Calculated properties

Formula  Space group  System  Functional  Remark  DOS within ~0.4 eV of E_F [states/eV per atom]
Nb2BaSrO6  Fm-3m  -  PBE  -  0.253
W3ReS4Se4  R3m  -  rev-vdW-DF2  doubtful  0.290
TaNb2CN2  Immm  -  PBE  -  0.435
AuInCa4N2  Amm2  -  rev-vdW-DF2  -  0.324
(010) orthorhombic NiGe surface  Pnma  5.2 Å film  PBE  -  0.572
Ga2AsSb  Cm  -  SCAN  -  0.038
NbTa2TiC4  P2/m  carbon-site boron (next to 1 Nb, 3 Ta and 2 Ti), 12.5% B  PBEsol  -  0.317
ReMoW2S8  -  sheet  GFN1-xTB (tight binding)  -  0.252